compound; case; method; remark; Zn 2p core-level binding energy shift relative to the Zn average in the defect-free film [eV]
InGaZnO₄ in a low-density amorphous state at 5.53 g/cm³; "Zn atom (neighbours O at 1.92, 2.08, 2.11, 2.12 and 2.17 Å; nearest metal Ga at 2.90 Å; 2.27 Å from the defect) at interstitial H (charge +1; as a hydroxyl; nearest metals Zn at 2.3 Å, Zn at 2.4 Å, In at 2.5 Å, Ga at 2.7 Å and Ga at 3.4 Å)"; LAK ΔSCF on r2SCAN geometries; "not checked against measurements; a learned potential made the glass; without the cell's charged background, about 0.2 eV higher per unit of positive charge"; 0.24